Computed values

| Compound | Symmetry | Method | S 3p orbital occupancy per atom | Occupied S 3p band center relative to the valence band maximum [eV] |
|---|---|---|---|---|
| KCoTiS3 | P2_1/m, #11 | DFT (r2SCAN) | 4.8 | -3.62 |